Calculated properties

We ran PBEsol on r2SCAN+rVV10 geometries on an unsupported 8-cation-layer Hf0.5Zr0.5O2 (-101) slab cleaved from the monoclinic P21/c phase (Hf and Zr ordered on alternate planes, bare slab with its in-plane cell relaxed, areas taken before relaxation) (remark: not checked against measurements) and found that its surface energy (mean of both faces) is 1.36 J/m², its energy relative to the bulk monoclinic (P21/c) phase is 371.4 meV per cation and its magnitude of the difference between its faces' vacuum levels is 0.00 eV.